Within DFT-PBEsol, a neutral In vacancy (site 1 of 2) in In5AlAs6 [P31m] (36-atom cell) (remark: doubtful: the moment doesn't fit the electron count, so bands are partly filled on this k-mesh) is found to have a net spin moment of the cell of 0.501 μB and a largest spin moment on one atom of 0.052 μB.
The (010) surface plane of ordered CdSe₀.₂Te₀.₈ [Imm2] (film 11.3 angstroms in thickness) was studied in bond-order (force field), where its surface energy equals 0.59 J/m2.
Within DFT (r2SCAN), Re substituting for Zr in Zr3O [P6322] (1 in 18) is found to have a substitution energy of 2.25 eV.
Within DFT-PBEsol, a Fe(Ni) center (site 1 of 2) in Ni₃AgAl₄ [P4/mmm] (1 in every 12 substituted) is found to have a density of states within about 0.4 eV of the Fermi level of 0.377 states/eV per atom, a spin polarisation near the Fermi level of 1.03 %, a net spin moment of the cell of 1.159 μB and a largest spin moment on one atom of 0.980 μB.